When Sr$_{2}$YWO$_{6}$ (C2/m) is calculated with r2SCAN+U, the m$_{n}$* at 5° to the bc-plane normal is 0.69 m0 and the effective mass of electrons in the plane perpendicular to that direction is 1.3 m0.